Calculated properties

Compound; Space group; System; Theory; Remark; E_surf [J m-2]
α″-Fe₈N; -; (101) face, 12.4 Å film; MACE-MPA-0 (machine-learned potential); -; 2.43
InAu3Sn3; R-3; (0001) surface, 11.9 Å film; DFT (r2SCAN); -; 0.38
CoCu₂Ni; P6̄m2, No. 187; (112̄0) face, 4.9 Å film; hybrid DFT (HSE06); doubtful: it includes the strain energy of another functional's geometry; 1.49
ordered Ba₀.₅Sr₀.₅F; R3̄m, No. 166; (112̄0) face, 6.6 Å film; DFT (r2SCAN); -; 0.41
AsLa₂Se; I4₁/amd, No. 141; (001) face, 6.1 Å film; MS1; doubtful: it includes the strain energy of another functional's geometry; 0.56
GeO₆SiSn; P312, No. 149; (112̄0) face, 7.2 Å film; DFT (PBEsol); doubtful: this method may have relaxed the cell to another structure than the given one; 1.56
Ir₄Zn₅; I4/mmm, No. 139; (110) face, 5.6 Å film; DFT (PBEsol); -; 2.58
pyrite palladium dinitride; -; (001) face, 12.1 Å film; hybrid DFT (HSE06); doubtful: it includes the strain energy of another functional's geometry; -2.68
AlCuNi₂; I4/mmm, No. 139; (100) face, 3.7 Å film; DFT (LDA); doubtful: it includes the strain energy of another functional's geometry; 2.38
Cs₂I₆Po; Fm3̄m, No. 225; (111) face, 6.8 Å film; BLYP+D3(BJ); -; 0.24
AsRhS; P2₁3, No. 198; (110) face, 8.1 Å film; DFT (PBEsol); -; 1.72
AsBaCu; P2₁3, No. 198; (001) face, 16.5 Å film; DFT (r2SCAN); -; 0.64
CaY2Cu6; P6/mmm; (10-10) surface, 18.8 Å film; AM05; doubtful: it includes the strain energy of another functional's geometry; 1.65
Ga4Al2AsSb5; C2; (100) surface, 6.4 Å film; DFT (LDA); doubtful: it includes the strain energy of another functional's geometry; 0.75
KO₆Pb₂Ru; P2₁/c, No. 14; (010) face, 12.5 Å film; hybrid DFT (HSE06); doubtful: it includes the strain energy of another functional's geometry; 0.16
NbPd₈; I4/mmm, No. 139; (100) face, 8.2 Å film; DFT (PBEsol); -; 2.15
LiPbRhZr; F4̄3m, No. 216; (110) face, 9.2 Å film; PET-OMat-S (machine-learned potential); -; 1.25
KS₂Sc; R3̄m, No. 166; (112̄0) face, 9.5 Å film; hybrid DFT (HSE06); -; 0.62
Ti2CuAl3; P63/mmc; (10-10) surface, 4.4 Å film; DFT (r2SCAN); -; 1.82
Ag₂Au₃; P4/m, No. 83; (110) face, 4.5 Å film; EAM (force field); -; 1.13
barium hexafluoroplumbate(IV); R3̄, No. 148; (112̄0) face, 3.7 Å film; DFT (PBEsol); -; 0.22
ordered CdS₀.₄Se₀.₂Te₀.₄; Cm, No. 8; (010) face, 4.3 Å film; MACE-MPA-0 (machine-learned potential); -; 0.18
AuNiY; P2₁/c, No. 14; (001) face, 10.3 Å film; DFT (r2SCAN); -; 1.49
CoNi₄Pt₂; R3m, No. 160; (112̄0) face, 6.5 Å film; DFT (PBEsol); -; 2.34
AsGeW; C2/m, No. 12; (010) face, 8.1 Å film; DFT (r2SCAN); -; 1.81
ClO₂SbSr; Cmcm, No. 63; (100) face, 11.3 Å film; DFT (PBEsol); -; 0.84
BaCrS2; P4/nmm; (100) surface, 4.5 Å film; hybrid DFT (HSE06); doubtful: it includes the strain energy of another functional's geometry; 0.52
MgNiSc; P6̄2m, No. 189; (101̄0) face, 18.2 Å film; MACE-MPA-0 (machine-learned potential); -; 1.13
IrPd₂Te₆; P3̄1m, No. 162; (101̄0) face, 12.3 Å film; HISS; doubtful: it includes the strain energy of another functional's geometry; 0.60
BrI₂Na₃; I4/mmm, No. 139; (110) face, 15.7 Å film; PET-OMAD-S (machine-learned potential); -; 0.10
AlMoRu; I4mm, No. 107; (110) face, 6.2 Å film; PET-OMat-S (machine-learned potential); -; 2.43
AgRh₂Sn₄; R3̄m, No. 166; (101̄1) face, 10.9 Å film; DFT (PBEsol); -; 0.97